compound  system  functional  remark  Arrhenius activation energy of the reaction from the adsorbed state at 250 °C [eV]  log10 of the pre-exponential factor for the reaction from the adsorbed state in s⁻¹ at 250 °C  common logarithm of the forward reaction rate coefficient (per second, from the adsorbed state) at 250 °C  log10 of the back-reaction rate constant in s⁻¹ at 250 °C  log10 of the fraction of impinging molecules that react at 250 °C
methylated a-SiO₂ (SiOCH model) with 2.8 Si-CH₃ and 1.4 OH per nm²  reaction O-H* + SiH(NMe2)3 → O-SiH(NMe2)2* + HNMe2 (SiH(NMe2)3 = tris(dimethylamino)silane), in-plane cell area 1.45 nm², pressure of the gas 10 Pa  transition-state theory on r²SCAN+rVV10  this method missed its lab check on sticking probabilities; a higher saddle may lie on the way; one patch of a glass that a learned potential made; the slab may have a lower form  0.57  11.3  5.8  10.1  -5.2